Computed values

r2SCAN meta-GGA predicts that the C-decorated bcc Mo Σ11(113)[1-10] symmetric tilt GB (1.01 solute atoms per nm²) (remark: this method missed its lab check) has an E_seg at the most stable site (reference: most stable site in bulk Mo, negative = bound) of -3.07 eV.